crystal	space group	system	functional	remark	stretching force constant between Ni and N (the nearest N) [eV/Å²]	stretching force constant between Ni and N (the 2nd to 3rd nearest N) [eV/Å²]	stretching force constant between Ni and N (the 4th nearest N) [eV/Å²]
wurtzite GaN	P63mc	Ni on Ga's site, charge -1, 2 unpaired electrons	PBEsol	from a small supercell, whose images affect the defect strongly; sensitive to a small gap between the defect's levels	4.7	5.4	5.2